First-principles data

Task: estimate the HSE06 on r²SCAN geometries result for an O atom (bonded to 1 In, 1 Ga and 1 Zn; 3.19 Å from the defect) at an O vacancy holding one H (charge -1; as H on metal; the missing O was bonded to 3 In; nearest metals In at 1.9 Å, In at 1.9 Å, In at 2.0 Å, Zn at 2.9 Å and Ga at 3.5 Å) in amorphous phase of InGaZnO4 (3 K/ps quench) (remark: such values missed their lab check; a learned potential made the glass; metals trap two of the electrons, and in HSE06 such forms are almost never as stable as charge +1; includes a lasting rearrangement of the glass).
Answer: ¹⁷O C_Q 4.72 MHz

Q: What does r2SCAN give for an O atom (bonded to 3 In and 1 Zn; 3.36 Å from the defect) at an O vacancy holding one H (charge +1; as H on metal; the missing O was bonded to 2 In and 2 Zn; nearest metals Zn at 1.8 Å, Zn at 2.0 Å, In at 2.3 Å, In at 2.6 Å and Ga at 3.4 Å) in amorphous In-Ga-Zn oxide (In:Ga:Zn = 2:1:1) (remark: such values missed their lab check; a learned potential made the glass)?
A: The ¹⁷O C_Q is 3.80 MHz and the EFG asymmetry parameter η is 0.06.

Task: estimate the r2SCAN result for an O atom (bonded to 3 Ga; 2.95 Å from the defect) at interstitial H (charge -1; as H on metal; nearest metals In at 1.8 Å, In at 2.1 Å, Ga at 2.9 Å, In at 3.0 Å and Ga at 3.4 Å) in amorphous In-Ga-Zn oxide (In:Ga:Zn = 2:3:1) (remark: such values missed their lab check; a learned potential made the glass; usually not the lowest form at this charge).
Answer: ¹⁷O C_Q 5.54 MHz and EFG asymmetry parameter η 0.11

Q: What does HSE06 on r²SCAN geometries give for an O atom (bonded to 4 In; 3.41 Å from the defect) at an O vacancy (charge +2; the missing O was bonded to 4 In; nearest metals In at 2.3 Å, In at 2.3 Å, In at 2.5 Å, In at 2.6 Å and Ga at 3.7 Å) in amorphous In-Ga-Zn oxide (In:Ga:Zn = 4:1:1) (remark: such values missed their lab check; a learned potential made the glass)?
A: The ¹⁷O C_Q is -2.69 MHz.

Q: What does r2SCAN give for an O atom (bonded to 3 Ga at 1.86 to 2.10 Å) in amorphous InGaO_x (In/Ga = 1/5) (pristine, quenched model 1) (remark: such values missed their lab check; a learned potential made the glass; the sign means little, as η is near 1)?
A: The ¹⁷O C_Q is 3.95 MHz and the EFG asymmetry parameter η is 0.90.

Task: estimate the LAK on r²SCAN geometries result for an O atom (bonded to 1 In and 2 Ga at 1.80 to 2.14 Å) in a-In–Ga–Zn–O with cation ratio In:Ga:Zn = 2:2:1 (pristine, quenched model 6) (remark: such values missed their lab check; a learned potential made the glass).
Answer: ¹⁷O C_Q 4.83 MHz

Q: What does LAK on r²SCAN geometries give for an O atom (bonded to 1 In and 3 Zn; 2.71 Å from the defect) at interstitial H (charge -1; as H on metal; nearest metals Zn at 1.6 Å, Zn at 1.7 Å, In at 2.7 Å, Zn at 2.7 Å and In at 2.8 Å) in amorphous InZnO_x (In/Zn = 1/3) (remark: such values missed their lab check; a learned potential made the glass; usually not the lowest form at this charge)?
A: The ¹⁷O C_Q is 2.43 MHz.

Q: What does HSE06 on r²SCAN geometries give for an O atom (bonded to 4 In at 2.14 to 2.30 Å) in amorphous InGaO_x (In/Ga = 3/1) (pristine, quenched model 2) (remark: such values missed their lab check; a learned potential made the glass)?
A: The ¹⁷O C_Q is 2.49 MHz.

Q: What does HSE06 on r²SCAN geometries give for an O atom (bonded to 1 In, 1 Ga and 2 Zn; 2.96 Å from the defect) at an O vacancy (charge 0; the missing O was bonded to 1 In and 3 Zn; nearest metals Zn at 1.5 Å, Zn at 1.6 Å, In at 2.0 Å, Zn at 3.1 Å and Ga at 3.6 Å) in a-In–Ga–Zn–O with cation ratio In:Ga:Zn = 2:1:2 (remark: such values missed their lab check; a learned potential made the glass)?
A: The ¹⁷O C_Q is -2.34 MHz.